Calculated properties

1. Mg3Y2Cu in R-3m: SOGGA11 density of states N(E) averaged over approximately EF ± 0.4 eV 0.962 states/eV per atom
2. HfNb5Mn4Ru2 in I4mm, closely spaced impurity pair: LDA density of states N(E) averaged over approximately EF ± 0.4 eV 0.730 states/eV per atom
3. MnNi5AlGa in Fmm2: r2SCAN density of states N(E) averaged over approximately EF ± 0.4 eV 0.658 states/eV per atom, spin polarization P close to the Fermi level -25.58 %, largest local spin magnetic moment μ_spin 3.707 Bohr magnetons
4. Ca2Pt4CuGe3 in P-4m2, neutral copper-on-germanium antisite (Cu_Ge) (4-fold site), 30 atoms per supercell: r2SCAN density of states N(E) averaged over approximately EF ± 0.4 eV 0.446 states/eV per atom
5. La3Ag5Zn6 in C2/m, neutral carbon interstitial (C_i), 28 atoms per supercell: r2SCAN density of states N(E) averaged over approximately EF ± 0.4 eV 0.489 states/eV per atom
6. Mg4IrRhGe2 in P-6m2: r2SCAN (remark: doubtful) density of states N(E) averaged over approximately EF ± 0.4 eV 0.257 states/eV per atom
7. Ni4AuAl3 in P4/mmm: PBEsol density of states N(E) averaged over approximately EF ± 0.4 eV 0.480 states/eV per atom
8. Y2Pt4GeSi3 in P-4m2, neutral vacant silicon site (Vac_Si) (4-fold site), 30 atoms per supercell: r2SCAN density of states N(E) averaged over approximately EF ± 0.4 eV 0.446 states/eV per atom